Simulation summary

1. CaScAs (space group #139): GGA-PBEsol bulk modulus 59 GPa
2. Cu3GeSe4 (space group #121): r²SCAN bulk modulus 72 GPa
3. Mg3Hg12RuS16 (space group #42): r²SCAN+rVV10 bulk modulus 55 GPa
4. Zr36Ge17SbN18 (space group #187): r²SCAN bulk modulus 166 GPa